DFT results

[r2SCAN+rVV10] TiO(CO₃) (space group No. 2): net magnetic moment = 0.00 μB per atom
[r²SCAN] WMo₂N (tungsten molybdenum nitride) (space group No. 12): volume = 13.0 Å³ per atom
[r²SCAN] cubic mercury(II) fluoride: shear modulus = 19 GPa, Young's modulus = 53 GPa
[r²SCAN] Na₂CdZnBr₄ (sodium cadmium zinc bromide) (space group No. 121), (102) surface (remark: perhaps lowered by a distortion): surface energy = 0.06 J/m²
[r2SCAN+rVV10] intermetallic Sc₂Pd₅Bi₃ (space group No. 12): density = 10.46 g/cm³, energy above competing phases = 72 meV/atom, cohesive energy = 4.46 eV/atom, states at Fermi level = 0.32 per eV per atom
[r2SCAN+U] Sr₂FeO₃F (space group No. 129): largest atomic moment = 3.78 μB, magnetisation = 0.00 T, lead of parallel spins over the best other order = -214 meV per magnetic atom
[r²SCAN] Mn₂FeNiB₄ (manganese iron nickel boride) (space group No. 51): volume = 8.3 Å³ per atom
[HSE06] Cs₄SiTe₄ (space group No. 215): computed band gap = 2.21 eV
[r²SCAN] SrCdHf2O6 (space group Cmcm): bulk modulus = 181 GPa
[r2SCAN+rVV10] GaSnTaO6 (space group P-1): formation energy = -2.47 eV per atom
[r²SCAN] scandium trifluoride (space group No. 163): net magnetic moment = 0.00 μB per atom
[r2SCAN+U] chromium trifluoride (space group No. 62): shear modulus = 29 GPa, Young's modulus = 64 GPa
[rev-vdW-DF2] La₃CuS₅ (lanthanum copper sulfide) (space group No. 185): formation energy = -1.96 eV per atom
[r2SCAN+rVV10] Mo₅NiP₂ (molybdenum nickel phosphide) (space group No. 81): volume = 13.8 Å³ per atom
[HSE06] MgNiGeO₄ (space group No. 74): computed least direct gap = 5.30 eV, density = 5.06 g/cm³, energy above competing phases = 60 meV/atom
[r²SCAN] V2Os2H3 (space group Pbam), (010) surface: work function = 4.14 eV
[r2SCAN+rVV10] Ca2ScAsS2 (space group I4/mmm): net magnetic moment = 0.00 μB per atom
[r²SCAN] BaSr₅As₃ (barium strontium arsenide) (space group No. 69): volume = 34.0 Å³ per atom
[r2SCAN+rVV10] intermetallic Rb₂Sr₂Au₃Bi (space group No. 166): bulk modulus = 31 GPa
[r2SCAN+U+rVV10] copper metasilicate (space group No. 38): shear modulus = 42 GPa, Young's modulus = 109 GPa
[r²SCAN] Ba₃B₁₂O₂ (space group No. 139): density = 4.53 g/cm³, energy above competing phases = 15 meV/atom, cohesive energy = 6.09 eV/atom
[r²SCAN] intermetallic LaMn₂Au₄ (space group No. 139): density = 12.67 g/cm³, energy above competing phases = -19 meV/atom, cohesive energy = 4.05 eV/atom, states at Fermi level = 0.56 per eV per atom
[r2SCAN+rVV10] tungsten dioxide (space group No. 194): density = 10.55 g/cm³, energy above competing phases = 55 meV/atom, cohesive energy = 6.79 eV/atom [experiment: WO2 (MoO2 type, monoclinic, P21/c): density = 10.82 g/cm³ (X-ray); WO2 (monoclinic, P21/c): cohesive energy = 6.6854 eV per atom (0 K)]
[r²SCAN] LaFeSiH (space group No. 123): net magnetic moment = 0.00 μB per atom
[r²SCAN] YZn₂MoO₆ (yttrium zinc molybdenum oxide) (space group No. 1): formation energy = -2.35 eV per atom
[r²SCAN] Pt₂IrO₆ (platinum iridium oxide) (space group No. 60): largest atomic moment = 0.31 μB, magnetisation = 0.00 T, lead of parallel spins over the best other order = -9 meV per magnetic atom
[r²SCAN] Ga₆B (gallium boride) (space group No. 193): volume = 17.6 Å³ per atom
[r²SCAN] Ni2C (space group R-3m): density = 6.91 g/cm³, energy above competing phases = 55 meV/atom, cohesive energy = 5.58 eV/atom, states at Fermi level = 0.74 per eV per atom
[r2SCAN+rVV10] SrMgTe₂ (strontium magnesium telluride) (space group No. 164): formation energy = -1.47 eV per atom
[r²SCAN] Nb12Sb4H (space group P-4m2): density = 8.96 g/cm³, cohesive energy = 5.64 eV/atom, states at Fermi level = 0.266 per eV per atom
[r2SCAN+DMFT at 600 K with a fixed double counting, paramagnetic] Y6Fe2Ga (space group Immm), double counting: fixed, bands: r2scan, kelvin: 600: paramagnet's gap by DMFT = 0.0 eV, mass enhancement by DMFT = 1.35, electronic heat capacity coefficient γ by DMFT, per formula unit = 35.7 mJ/(mol K²), paramagnet's largest lasting local moment along one axis by DMFT = 0.73 μB, largest instantaneous local moment along one axis by DMFT = 1.93 μB
[r²SCAN] TbTiTaN₄ (terbium titanium tantalum nitride) (space group No. 62): volume = 11.5 Å³ per atom